Computed values

intermetallic Ba₂Sr₂Cu [No. 123]; PBEsol; elastic constant C33: 28.27 GPa; elastic constant C44: 8.72 GPa; Drude plasma energy (mean over directions): 2.322 eV; Drude plasma energy (in the basal plane): 2.334 eV; Drude plasma energy (along c): 2.297 eV; resistivity times mean free path, ρλ (mean over directions): 30.54 10⁻¹⁶ Ω m²
hexagonal ZnTe [No. 186], under biaxial strain of +2% in the (112̄0) plane; PBEsol; energy relative to the unstrained cell: 6.529 meV/atom; mean in-plane stress, positive in tension: 1.849 GPa